HSE run on Ba3Ir2O9 (space group P-3m1) finished: calculated E_gap = 2.00 eV
r2SCANh run on In8W7Se15S7 (space group R3) finished: calculated E_gap = 1.12 eV
DD-RSH-CAM with spin-orbit coupling run on Sr3LaAlNb4SiO14 (space group P2_1) finished: calculated E_gap = 2.76 eV
r2SCAN+rVV10 run on Ba6Al2O9 (space group I4/m) finished: calculated E_gap = 2.89 eV